First-principles data

Within r2SCAN+rVV10, a nanosheet of B$_{6}$C$_{3}$Se$_{2}$S (remark: doubtful: it includes the strain energy of another functional's geometry) is found to have a mixing enthalpy ΔH$_{mix}$ with respect to B$_{2}$CSe and B$_{2}$CS in the same 2D structure of -10.52 meV per atom. A sheet of B6C3SeS2 was studied in SevenNet-l3i5 (machine-learned potential) (remark: doubtful: the cell and its end members may not have kept one structure), where its mixing enthalpy ΔH$_{mix}$ with respect to B$_{2}$CSe and B$_{2}$CS in the same 2D structure equals -6.776 meV per atom.